Simulation summary

[DD-r²SCAN] diamond cubic Si (space group Fd-3m), As on Si's site next to interstitial F, in its lowest form at each charge: relaxation volume of the defect with charge 0 = 9.8 Å^3, rate of change of formation energy with (001) in-plane biaxial tensile strain at charge 0 = -76 meV/%, minimum ∂E_form/∂ε over orientations, uniaxial tension along [110] with lateral relaxation, charge state 0 = -38 meV/%, strain derivative of the defect formation energy for uniaxial stress along [110] (tensile strain positive), charge state 0, maximum over defect orientations = -34 meV/%
[GGA-PBEsol] 4H-SiC (space group P6₃mc), potassium in an interstitial position (Kᵢ), in the energetically most favorable arrangement on its migration route (remark: depends on the cell's size; not checked against measurements): defect relaxation volume in charge state +1 at E_F = E_VBM = 19.5 Å^3, relaxation volume at charge +1, Fermi level at the bottom of the conduction band = 19.7 Å^3
[r²SCAN] monoclinic HfO2 (space group P21/c), Ag on Hf's site, in its lowest form at each charge (remark: not checked against measurements): defect relaxation volume in charge state -2 at E_F = E_VBM = 7.6 Å^3, relaxation volume at charge -2, Fermi level at the bottom of the conduction band = 5.9 Å^3